First-principles data

AgCrTeF$_2$ (P4/mmm), magnetic moments in a 120° spiral
functional: LDA
density of states within about 0.4 eV of the Fermi energy: 0.394 states/eV per atom
maximum site-projected spin moment: 2.643 μ_B

C$_5$H$_4$F$_2$OS$_2$ (C2/c), (100) in-plane biaxial strain of +1%
functional: HSE06+D3
longest H–neighbour distance in the first coordination sphere: 1.091 Å